First-principles data

Q: What does DFT-r2SCAN give for monoclinic Cl6 Hg1 Pt1 (C2/m, #12) (remark: doubtful: it includes the strain energy of another functional's geometry)?
A: The energy of formation is -0.6 eV/atom.

Task: estimate the DFT-PBEsol result for tetragonal Sn2 Ti1 (I4/mmm, #139).
Answer: volume 21 Å³/atom

Q: What does PET-MAD-S 1.6 (machine-learned potential) give for CdZn3Hg2S5Se (Cm)?
A: The shear modulus (Hill average) is 20.33 GPa, the Young's modulus (Hill average) is 55.04 GPa, the Poisson's ratio (Hill average) is 0.354, the longitudinal speed of sound in a polycrystal is 3.967 km/s, the transverse speed of sound in a polycrystal is 1.887 km/s and the elastic Debye temperature is 222.2 K.

Q: What does DFT-HSE06 give for triclinic Cr3 S1 Se5 V1 (P1, #1)?
A: The computed band gap is 0.5 eV.